Calculated properties

[ωB97X-D3(BJ)] gas-phase ligand exchange TiCpCl3 + AlCl3 → TiCl4 + AlCpCl2: Ti-C distance (reacting bond in the first reactant) = 2.32 Å, Ti-C Mayer bond order (reacting bond in the first reactant) = 2.13, Hirshfeld charge on the Ti in the first reactant = 0.35 e, Al-Cl distance (reacting bond in the second reactant) = 2.07 Å, Al-Cl Mayer bond order (reacting bond in the second reactant) = 1.27, Hirshfeld charge on the Al in the second reactant = 0.54 e
[ωB97X-D3(BJ)] association complex formed by Al(CH3)2Cl and TiCl4 in the gas phase before they exchange ligands to yield Al(CH3)Cl2 and Ti(CH3)Cl3, singlet state: Ti-C distance (bond that the reaction forms) = 4.31 Å, Ti-C Mayer bond order (bond that the reaction forms) = 0.00
[ωB97X-D3(BJ)] post-reaction complex of the ligand exchange Rh(CH2CHCH2)3 + TiCl4 → Rh(CH2CHCH2)2Cl + Ti(CH2CHCH2)Cl3 in the gas phase, singlet state: Ti-C distance (bond that the reaction forms) = 2.10 Å, Ti-C Mayer bond order (bond that the reaction forms) = 1.67
[ωB97X-D3(BJ)] transition state of the gas-phase ligand exchange Ti(CH3)2Cp2 + AlH3 → TiH(CH3)2Cp + AlH2Cp, singlet pathway, elementary step 2 of 2: Ti-C distance (bond that the reaction breaks) = 2.58 Å, Ti-C Mayer bond order (bond that the reaction breaks) = 0.57, Al-H distance (bond that the reaction breaks) = 1.63 Å, Al-H Mayer bond order (bond that the reaction breaks) = 0.52, Ti-H distance (bond that the reaction forms) = 1.85 Å, Ti-H Mayer bond order (bond that the reaction forms) = 0.42